Simulation summary

Compound, Symmetry, Case, Functional, On-site force constant of Ca (softest direction) [eV/Å²], On-site force constant of Ca (intermediate direction) [eV/Å²], On-site force constant of Ca (stiffest direction) [eV/Å²]
rhombohedral indium gallium zinc oxide (ZnInGaO4), R3m, "Ca at the Zn position (Ca_Zn), ordered host, defect in charge state 0", r2SCAN, 12.1, 12.1, 15.7